Calculated properties

r2SCAN0 run on rhombohedral Dy4Ba3O9 (R32, rhombohedral) (remark: without LO-TO splitting) finished: highest phonon wavenumber at q = 0 (without LO–TO splitting) = 691 cm-1